First-principles data

r²SCAN+rVV10 gives Al2N4Sn3 (P3m1) a computed E_gap of 0.00 eV. the learned potential PET-MAD, at its own relaxed structure and not DFT's gives O6SiSr2Ti (P1) a volume V after geometry optimisation with a machine-learned force field of 12.55 A^3/atom, an E_f (MLIP energies, MLIP-relaxed geometries) of -3.277 eV per atom and a ΔE_MLIP vs. competing phases (all phases MLIP-relaxed) of 102 meV per atom. r²SCAN+rVV10 gives Mg3O5Te (Cmc21) a mass per unit volume of 4.23 g cm⁻³, an E_hull (compound itself excluded from the hull) of 196 meV per atom and a cohesive energy E_c of 4.71 eV per atom. rev-vdW-DF2 gives As2Pd3S6 (P-3m1) a formation energy per atom of -0.30 eV per atom. r2SCAN predicts that Ba2SrSeO6 (Fm-3m) has a B_0 of 116 GPa. HSE06 predicts that Li5BO4 (Pmmn) has a computed E_gap of 7.31 eV. r2SCAN gives SmCoSi (P4/nmm) (remark: 4f moments left out) a highest magnetic moment on any atom of 0.90 Bohr magnetons, a μ_0M_s of 0.00 T, an absolute spin polarisation at the Fermi level of 0.00 % and an E(lowest non-FM order) − E(FM) of -13 meV per magnetic atom. r²SCAN+rVV10 gives CuPt3CrS5 (P1) (remark: the magnetic order is undecided) a highest magnetic moment on any atom of 2.78 Bohr magnetons, a μ_0M_s of 0.00 T, an absolute spin polarisation at the Fermi level of 19 % and an E(lowest non-FM order) − E(FM) of -2 meV per magnetic atom. r²SCAN+U+rVV10 predicts that Mn2O6SiSn (I-42d) has a mass per unit volume of 5.17 g cm⁻³ and an E_hull (compound itself excluded from the hull) of 59 meV per atom. r2SCAN gives Ba3Sr4Gd3Y3PtTe12 (R3) (remark: the magnetic order is undecided) a net spin moment of 0.27 Bohr magnetons per atom. r²SCAN+rVV10 gives F2NNb (P21/c) a mass per unit volume of 4.78 g cm⁻³, an E_hull (compound itself excluded from the hull) of -16 meV per atom and a cohesive energy E_c of 5.82 eV per atom. r2SCAN predicts that Co2LaMg (Pmma) has a min ω_opt(Γ) of -74 1/cm and a maximum phonon frequency ω_max at the Gamma point (no NAC) of 249 1/cm. r2SCAN predicts that C2CoNiPr2 (I41/amd) has an E(lowest non-altermagnetic order) − E(lowest altermagnetic order) of -16.5 meV per magnetic atom. r2SCAN gives BaFe2GeSe6 (C2/c) a net spin moment of 0.00 Bohr magnetons per atom. r2SCAN predicts that Ba3GaTiN4 (P1) has a formation energy per atom of -1.07 eV per atom. r²SCAN+U+rVV10 gives O5SnV2 (C2/c) a highest magnetic moment on any atom of 1.45 Bohr magnetons, a μ_0M_s of 0.00 T and an E(lowest non-FM order) − E(FM) of -30 meV per magnetic atom. r2SCAN predicts that BaMn3Se4 (Cm) has a computed smallest direct gap of 1.71 eV. r2SCAN gives La (P42/mnm) (NSP calculation) a mass per unit volume of 6.09 g cm⁻³, a cohesive energy E_c of 3.91 eV per atom and a density of states at the Fermi level of 1.305 per eV per atom. In experiments on La (P63/mmc), the cohesive energy is 4.467 eV per atom. In experiments on La (α, double hcp, P63/mmc), the density is 6.146 g/cm³. r²SCAN+rVV10 gives CoAl2Se4 (I-42m) a mass per unit volume of 4.34 g cm⁻³, an E_hull (compound itself excluded from the hull) of 2 meV per atom and a cohesive energy E_c of 4.12 eV per atom. r2SCAN predicts that the (10-1) surface of AgScS2 (C2) has a specific surface energy of 0.42 J/m2. r²SCAN+rVV10 predicts that Mg3RuSn (R-3m) has a formation energy per atom of -0.06 eV per atom. r2SCAN predicts that Ba2MnAlN3 (P-1) has a mass per unit volume of 5.57 g cm⁻³, an E_hull (compound itself excluded from the hull) of 104 meV per atom and a cohesive energy E_c of 4.52 eV per atom. r²SCAN+rVV10 predicts that Bi2GaSnTe6 (P-1) has a mass per unit volume of 6.74 g cm⁻³, an E_hull (compound itself excluded from the hull) of 32 meV per atom, a cohesive energy E_c of 2.92 eV per atom and a density of states at the Fermi level of 0.03 per eV per atom. r2SCAN gives GaN3Zn3 (P21/c) a formation energy per atom of -0.18 eV per atom.